1. hexagonal Cu2Co3Y (P6/mmm): r2SCAN meta-GGA interband ε2 averaged over 800–2500 nm 40
2. AcRhH6 (R-3m): r2SCAN meta-GGA bulk modulus 65 GPa
3. MnSn3Br6Cl2 (C2/m): r2SCAN+U+rVV10 ΔHf -0.96 eV/atom
4. monoclinic Ir2Co (Cm): r2SCAN meta-GGA absolute local spin moment on Co including SOC 2.15 Bohr magnetons, total spin moment M_spin with spin–orbit coupling (SOC) 2.73 μB per formula unit
5. cubic WTaSr2O6 (Fm-3m): r2SCAN+U ΔHf -2.99 eV/atom
6. orthorhombic Np2Cs2Se5 (Cmce): r2SCAN+rVV10 μ_0M_s 0.25 T, spin polarization P at the Fermi energy 100 %
7. hexagonal PdMg3Sc3Ge2 (P-62m): r2SCAN meta-GGA plasma energy 2.43 eV, rms band velocity at the Fermi level 4.21 ×10⁵ m/s, ρ0 × λ 39.6 ×10⁻¹⁶ Ω m², lowest plasma frequency ωp 1.60 eV, largest principal value of ωp 3.56 eV, resistivity × MFP along the best axis 21.1 ×10⁻¹⁶ Ω m²
8. triclinic Fe10O11 (P-1): r2SCAN+U B/G ratio 2.52, longitudinal sound velocity vL 6.71 km/s, shear wave velocity 3.42 km/s, Debye-averaged speed of sound 3.83 km/s, Debye characteristic temperature 522 K, κL,min 1.6 W/m-K